Simulation summary

When Sb substituting for Ta in TaSi2 (P3112) (1 in 9) is calculated with r2SCAN, the ΔE$_{sub}$ is 6.05 eV.

We ran PBEsol on the (001) surface of Au5In2 (C2/c) (11.3 Å film) and found that its mean nearest-neighbour distance is 2.781 Å, its geometric slab thickness excluding atomic radii is 10.05 Å and its shortest interatomic distance is 2.732 Å.

When the (010) face of CuSbSe (Pnma, No. 62) (thickness t = 10.2 Å) is calculated with LDA, the work function is 5.00 eV.

We ran r2SCAN on Au$_4$Ag$_2$CdSn$_2$ (Cm, No. 8) and found that its average distance from Cd to its 11 nearest neighbors is 3.001 Å and its average distance from Sn to its 11 nearest neighbors is 3.023 Å.

When the (110) face of Sc$_5$MnCu$_4$ (P4/mmm, No. 123) (thickness t = 4.5 Å) is calculated with HSE06, the work function is 3.44 eV.

When Te substituting for B in Ga3BAs4 (P1) (1 in 4) is calculated with PBEsol, the ΔE$_{sub}$ is 0.79 eV.

When the (010) face of Ag$_2$HgGeSSe$_3$ (Cm, No. 8) (thickness t = 4.1 Å) is calculated with HSE06, the CBM depth below vacuum is 3.61 eV.

We ran EAM (force field) on Ti$_2$Al$_3$ (P4/m, No. 83) (remark: without LO-TO splitting) and found that its highest phonon wavenumber at q = 0 (without LO–TO splitting) is 405 cm^-1.

When the (100) face of AgZnPO$_4$ (I$\bar{4}$, No. 82) (thickness t = 7.7 Å) is calculated with LDA, the computed smallest valence-to-conduction band gap at the same k-point is 2.001 eV.

We ran PBEsol on TiRh$_2$Co (C2/m, No. 12) and found that its magnetic moment per atom is 0.06 μB/atom.

We ran HSE06 on Nb9AlB17 (Cm) (middle pair) and found that its electronic DOS in a window of about ±0.4 eV centered on the Fermi energy is 0.295 states/eV per atom.

We ran r2SCAN on the (110) face of Co$_3$Pt$_4$Cu (P4/mmm, No. 123) (thickness t = 7.6 Å) and found that its mean nearest-neighbour distance is 2.600 Å, its geometric slab thickness excluding atomic radii is 5.742 Å and its shortest interatomic distance is 2.583 Å.